Simulation summary

## I4/mmm In(110) on Fd-3m LaRu2(100)
r2SCAN+rVV10 results
ideal work of separation (W$_{sep}$): 2.57 J m-2
shortest nearest-neighbor distance across the interface: 2.69 Å
interfacial contact potential: 0.340 eV